{"formula": "Ru(0001)-p(2×2)-O (θ = 1/4, hcp sites)", "case": "Ru atom (bonded to 4 O) of intact adsorbed RuO4, at a coverage of 0.99/nm²", "xc": "PBEsol ΔSCF on r2SCAN+rVV10 geometries", "remark": "not checked against measurements; partly dissociated, with a bond stretched by over 18%; at best metastable, as a reacted form is lower; less sure for a transition metal in a compound", "XPS chemical shift of Ru 3d5/2 vs. Ru bonded to 4 O in RuO₄(g) (adsorbate-free surface work function added) [eV]": -8.40}
{"formula": "bare RuAl(110)", "case": "surface Ru atom (bonded to H, 6 Al and 4 Ru; level with the adsorbate-free surface's top heavy atom) beside reacted dicobalt hexacarbonyl tert-butylacetylene (split into C10H9Co2O4 (on Al and Ru), 2 × CO (on Ru) and H (on Ru)), coverage 1.00 per nm²", "xc": "RPBE ΔSCF on r2SCAN+rVV10 geometries", "remark": "its lab check passed, but had no case like this; other products may be lower", "ΔBE(Ru 3d5/2) vs. the substrate peak [eV]": -0.10}
{"formula": "bare, unpassivated NiSi(010) (space group No. 62, Pnma setting, b shortest)", "case": "Ru atom (in C10H10Ru; bonded to H and 9 C, and to Si of the surface) of reacted RuCp2 (rearranged), at a coverage of 0.89/nm²", "xc": "r2SCAN ΔSCF on r2SCAN+rVV10 geometries", "remark": "not checked against measurements; the thin slab distorts; the surface is metastable, as it has a lower form; other products may be lower; less sure for a transition metal in a compound", "core-level Ru 3d5/2 binding-energy shift (relative to Ru bonded to 10 C in gaseous RuCp2, after adding the adsorbate-free surface's work function) [eV]": 0.02, "initial-state part of the Ru 3d5/2 shift (relative to Ru bonded to 10 C in gaseous RuCp2, after adding the adsorbate-free surface's work function) [eV]": 2.81, "final-state (screening) part of the Ru 3d5/2 shift (relative to Ru bonded to 10 C in gaseous RuCp2, after adding the adsorbate-free surface's work function) [eV]": -2.79}
{"formula": "bare (100) face of TiN", "case": "Ru atom (bonded to 6 C, and to N of the surface) of intact adsorbed (benzene)(1,3-cyclohexadiene)ruthenium, at a coverage of 0.86/nm²", "xc": "PBEsol ΔSCF on r2SCAN+rVV10 geometries", "remark": "not checked against measurements; partly dissociated, with a bond stretched by over 18%; less sure for a transition metal in a compound", "core-level Ru 3d5/2 binding-energy shift (relative to Ru bonded to 10 C in gaseous Ru(C6H6)(chd), after adding the adsorbate-free surface's work function) [eV]": -2.49}
{"formula": "α-cristobalite SiO₂(101) slab with single (Q3) silanols at a coverage of 4.9 nm⁻²", "case": "Ru atom (in C2HO3Ru; bonded to 2 C and O, and to 2 O of the surface) of the adsorbed product of the step O-Ru(C5H5)(CO)2* + H2O → O-Ru(OH)(CO)2* + CpH (earlier: RuCpEt(CO)2 binds at O-H and loses Et as C2H6), at a coverage of 0.61/nm²", "xc": "r2SCAN ΔSCF on r2SCAN+rVV10 geometries", "remark": "not checked against measurements; the product may have lower forms; less sure for a transition metal in a compound", "core-level Ru 3d5/2 binding-energy shift (relative to Ru bonded to 8 C in gaseous RuCpEt(CO)2) [eV]": 2.20, "initial-state part of the Ru 3d5/2 shift (relative to Ru bonded to 8 C in gaseous RuCpEt(CO)2) [eV]": 2.24, "final-state (screening) part of the Ru 3d5/2 shift (relative to Ru bonded to 8 C in gaseous RuCpEt(CO)2) [eV]": -0.04}
{"formula": "clean Mo(110) surface", "case": "Ru atom (bonded to 7 C, and to 4 Mo of the surface) of intact adsorbed (2,4-dimethylpentadienyl)(ethylcyclopentadienyl)ruthenium, at a coverage of 0.89/nm²", "xc": "r2SCAN ΔSCF on r2SCAN+rVV10 geometries", "remark": "not checked against measurements; partly dissociated, with a bond stretched by over 18%; less sure for a transition metal in a compound", "core-level Ru 3d5/2 binding-energy shift (relative to Ru bonded to 10 C in gaseous Ru(EtCp)(dmpd), after adding the adsorbate-free surface's work function) [eV]": -1.22, "initial-state part of the Ru 3d5/2 shift (relative to Ru bonded to 10 C in gaseous Ru(EtCp)(dmpd), after adding the adsorbate-free surface's work function) [eV]": 1.42, "final-state (screening) part of the Ru 3d5/2 shift (relative to Ru bonded to 10 C in gaseous Ru(EtCp)(dmpd), after adding the adsorbate-free surface's work function) [eV]": -2.64}
{"formula": "pristine β-Si₃N₄(0001)", "case": "Ru atom (bonded to H and 9 C, and to Si of the surface) of intact adsorbed RuCp2, at a coverage of 0.67/nm²", "xc": "PBEsol ΔSCF on r2SCAN+rVV10 geometries", "remark": "not checked against measurements; the surface is metastable, as it has a lower form; partly dissociated, with a bond stretched by over 18%; less sure, as electrons probably drifted into a level that the hole pulls down; less sure for a transition metal in a compound", "core-level Ru 3d5/2 binding-energy shift (relative to Ru bonded to 10 C in gaseous RuCp2) [eV]": 1.55}
{"formula": "H/Si(111) (1 ML, one H on each top Si)", "case": "Ru atom (in H2O4Ru; bonded to 4 O, and to 3 Si of the surface) of reacted RuO4 (split into Ru (on Si), 2 × OH (with H from the slab, on Si) and 2 × O (on Si)), at a coverage of 0.87/nm²", "xc": "PBEsol ΔSCF on r2SCAN+rVV10 geometries", "remark": "not checked against measurements; other products may be lower; less sure, as electrons probably drifted into a level that the hole pulls down; less sure for a transition metal in a compound", "EB(Ru 3d5/2) − EB(Ru 3d5/2 of Ru bonded to 4 O in gas-phase RuO₄) [eV]": -11.51}